crystal; space group; system; theory; result
BaCa2Se3; P-3m1; -; r2SCAN+rVV10; "rigidity modulus 30.5 GPa; elastic modulus (E) 75.6 GPa; Poisson ratio 0.24; theoretical density 4.34 g/cm^3; bulk modulus −V(∂P/∂V) 48.4 GPa; universal elastic anisotropy (AU) 0.58"
Ir2FeGe4; C2/m; 193Ir Mössbauer spectrum; r2SCAN; Ir IS vs. Ir metal 0.01 mm/s
Ga2InPt8; C2/m; -; r2SCAN; DOS at the Fermi level 0.57 per eV per atom
Cu2Te3; C2/m; -; r2SCAN+rVV10; "average partial charge on copper by Bader partitioning 0.18 e; average partial charge on tellurium by Bader partitioning -0.12 e"
Pd4MgCa2Sb3; P-4m2; -; r2SCAN; DOS at the Fermi level 0.42 per eV per atom
Au2SrBaSb2; P-3m1; -; r2SCAN+rVV10; "imaginary part of the interband dielectric function at 0.5 eV 12; imaginary part of the interband dielectric function at 0.75 eV 10; imaginary part of the interband dielectric function at 1 eV 7.2; imaginary part of the interband dielectric function at 1.25 eV 6.2; imaginary part of the interband dielectric function at 1.5 eV 9.2; imaginary part of the interband dielectric function at 2 eV 18"
AgAsO4; C2/c; -; r2SCAN; energy separation between the two highest valence bands 0.04 eV
Sr2Ti2Sb2OF2; I4/mmm; -; r2SCAN; "rigidity modulus 44.1 GPa; elastic modulus (E) 110 GPa; Poisson ratio 0.24; theoretical density 5.31 g/cm^3; bulk modulus −V(∂P/∂V) 68.3 GPa; universal elastic anisotropy (AU) 0.38"
CaPtGa4; Cmcm; -; r2SCAN; "5d orbital population per Pt atom (occupied states) 9.0; band center ε_5d − EF of occupied Pt states -4.05 eV; 4s orbital population per Ga atom (occupied states) 1.2; band center ε_4s − EF of occupied Ga states -6.23 eV; 4p orbital population per Ga atom (occupied states) 2.2; band center ε_4p − EF of occupied Ga states -3.44 eV"
TiGaCuSe3; Cmcm; -; r2SCAN; "shortest Cu–Se bond length 2.36 Å; shortest Ti–Se bond length 2.61 Å; shortest Ga–Se bond length 3.06 Å"
MnPdPt2; I4/mmm; -; r2SCAN; magnetic moment per atom 0.00 μ_B/atom
ZnZr2Sb; P21/m; -; r2SCAN; "magnitude of e²qQ/h at the Sb site 68.4 MHz; highest NQR transition frequency for Sb 19.9 MHz"
Al8LaSr3; P3m1; -; r2SCAN; "5d orbital population per La atom (occupied states) 2.5; band center ε_5d − EF of occupied La states -1.92 eV; 4f orbital population per La atom (occupied states) 0.2; band center ε_4f − EF of occupied La states -1.23 eV; 3p orbital population per Al atom (occupied states) 2.4; band center ε_3p − EF of occupied Al states -2.56 eV"
Tl2CrUS4; P2/m; -; r2SCAN; atomic volume 24.2 Å3/atom
MnCoZnF6; P-31c; -; r2SCAN+U; "Nv at 300 K 2.2e+20 cm⁻³; splitting between the top valence band and the next same-spin band 0.00 eV; energy separation between the spin-up and spin-down valence-band maxima 1.37 eV"
Ga4Cu3Sc2; Cmce; -; r2SCAN; "3d orbital population per Sc atom (occupied states) 1.9; band center ε_3d − EF of occupied Sc states -1.78 eV; 3d orbital population per Cu atom (occupied states) 9.7; band center ε_3d − EF of occupied Cu states -3.58 eV; 4s orbital population per Ga atom (occupied states) 1.2; band center ε_4s − EF of occupied Ga states -6.69 eV"